At the r2SCAN level, rhombohedral RuY3O6 in R-3 (remark: the magnetic order is undecided) shows a lead of parallel spins over the best other order of -1 meV per magnetic atom.
At the r2SCANh level, CaW2O6 in Pnma (remark: the magnetic order is undecided) shows a lead of parallel spins over the best other order of 5 meV per magnetic atom.